Computed values

compound, case, method, remark, binding energy per pair of adjacent layers [meV Å⁻²]
a 5-layer stack of WS2 in AbA BcB CaC BcB AbA stacking, "sites lettered from the bottom, anions in capitals", optB86b-vdW, not checked against measurements; this method probably binds layers somewhat too strongly, 25.10
4-layer GaSe stack in AbbA BccB CbbC AccA stacking order, "sites lettered from the bottom, anions in capitals", optB86b-vdW, not checked against measurements; sensitive to the choice of valence shells, 18.68
a 3-layer stack of WSe2 in AbA CaC AbA stacking, "sites lettered from the bottom, anions in capitals", optB86b-vdW, not checked against measurements; sensitive to the choice of valence shells, 24.73
a 4-layer stack of MoS2 in AbA BcB CbC AcA stacking, "sites lettered from the bottom, anions in capitals", optB86b-vdW, not checked against measurements; this method probably binds layers somewhat too strongly, 25.26